Simulation summary

We ran r2SCAN+rVV10 on C₂₈H₁₈N₆O₁₀Zn₂ in P1̄ and found that its Zn-site Vzz is -5.80 ×10²¹ V/m², its electric field gradient asymmetry η at the zinc nucleus is 0.36, its abs(CQ) for Zn is 17.1 MHz and its highest pure quadrupole resonance frequency of zinc is 5.01 MHz.